## Ti5C4 [I4/m]
MACE-MPA-0 (machine-learned potential) results
ΔE_f: -0.86 eV per atom

## C2H12Al2N2 [P2_1/c]
r2SCAN+D3(BJ) results
ΔE_f: -0.17 eV per atom

## GaBAs2 [R3m]
BEEF-vdW results
ΔE_f: 0.04 eV per atom

## CaMg2Ru [Cmcm]
HSE06 results
remark: doubtful: it includes the strain energy of another functional's geometry
ΔE_f: 0.01 eV per atom

## Hf2NbCo9 [R-3m]
PBEsol results
ΔE_f: -0.25 eV per atom

## Al5B2P2As5 [R3m]
MACE-MPA-0 (machine-learned potential) results
ΔE_f: -0.21 eV per atom

## Li2Ba7Pb2P12O40 [P-1]
MACE-MPA-0 (machine-learned potential) results
ΔE_f: -2.70 eV per atom

## Au3Ag4Co2In3 [P3m1]
r2SCAN+rVV10 results
remark: doubtful: it includes the strain energy of another functional's geometry
ΔE_f: 0.13 eV per atom

## ZrPo [P63/mmc]
rev-vdW-DF2 results
ΔE_f: -0.24 eV per atom

## PtGeTe [Pca21]
r²SCAN results
ΔE_f: -0.50 eV per atom

## MoInO4 [Cmmm]
RPA@r2SCAN results
ΔE_f: -1.85 eV per atom

## wurtzite-stannite Cu2HgGeS4 [Pmn2_1]
MACE-MPA-0+D3(BJ) (machine-learned potential) results
ΔE_f: -0.36 eV per atom

## Ba2SO [Cc]
TM results
remark: doubtful: it includes the strain energy of another functional's geometry
ΔE_f: -2.30 eV per atom

## Nb2Ti3S2Se8 [P3m1]
PET-OMat-S (machine-learned potential) results
remark: doubtful: it includes the strain energy of another functional's geometry
ΔE_f: -1.02 eV per atom

## BaSeP2O8 [C2/m]
HSE06 results
ΔE_f: -2.09 eV per atom

## Ti2NbSb [Ama2]
r²SCAN results
ΔE_f: -0.41 eV per atom

## CoPd2NiGe8 [C2]
r²SCAN results
ΔE_f: -0.09 eV per atom

## Pb6SnO8 [Fm-3m]
PBEsol results
ΔE_f: -1.15 eV per atom

## Rb3ClBr2 [P-3m1]
LDA results
remark: doubtful: it includes the strain energy of another functional's geometry
ΔE_f: -2.00 eV per atom

## Pt2Pb3Se3Te2 [R-3m]
PBEsol results
ΔE_f: -0.19 eV per atom

## WMo3SSe7 [P3m1]
HSE06 results
remark: doubtful: it includes the strain energy of another functional's geometry
ΔE_f: -0.70 eV per atom

## Cr3Cu [Cmmm]
PBEsol results
ΔE_f: 0.16 eV per atom

## LaYO3 [R-3], R-3 order with 56% unlike pairs
r²SCAN results
ΔE_f: -3.80 eV per atom

## Sr3MnO [Pm-3m]
vdW-DF2 results
ΔE_f: -1.00 eV per atom

## V2CoIrSi2 [P-4m2]
HSE06 results
ΔE_f: -0.62 eV per atom

## In2GaAs3 [I4/mmm]
r2SCAN+rVV10 results
ΔE_f: -0.10 eV per atom

## Zr3NbSe8 [P-6m2]
MACE-MPA-0 (machine-learned potential) results
remark: doubtful: it includes the strain energy of another functional's geometry
ΔE_f: -1.12 eV per atom

## Mn7In2O6 [C2/m]
optPBE-vdW results
remark: doubtful: it includes the strain energy of another functional's geometry
ΔE_f: -1.10 eV per atom

## HgCd6Te7 [I-4m2]
PBEsol results
ΔE_f: -0.34 eV per atom

## AuCdSb [P213]
HSE06 results
remark: doubtful: it includes the strain energy of another functional's geometry
ΔE_f: 0.00 eV per atom

## Ti2Co3Zn [R-3m]
r²SCAN results
ΔE_f: -0.12 eV per atom

## BaLa5Te8 [I-4]
HSE06 results
ΔE_f: -1.87 eV per atom